Calculated properties

At the r2SCAN shifted to the HSE06 gap level, Cs2KLuF6 (space group I4/m, #87) shows a refractive index n (λ → ∞) of 1.46, an ε∞ of 2.14, a n at 589 nm of 1.47, a birefringence in the long-wavelength limit of 0.000, a birefringence at 589 nm of 0.000 and an Abbe number of 100.
According to hybrid DFT (HSE06), Ac2Ta2O7Cl2 (space group C2/m, #12) has a calculated band gap of 4.43 eV.
According to DFT (r2SCAN), Cu5GaGe (space group Cmcm) has an ωp of 5.98 eV, an RMS Fermi velocity of 7.73 ×10⁵ m/s, a ρ0λ product of 11.4 ×10⁻¹⁶ Ω m², a lowest plasma frequency ωp of 5.32 eV, a plasma frequency along the direction where it is highest of 6.50 eV and a ρλ along the most favorable axis of 9.79 ×10⁻¹⁶ Ω m².
According to DFT (r2SCAN), Ta5Si (space group Cmmm, #65) has a reflectance (λ = 450 nm) of 52 %, a reflectance (λ = 550 nm) of 57 %, a reflectance (λ = 633 nm) of 60 % and a reflectance (λ = 650 nm) of 60 %.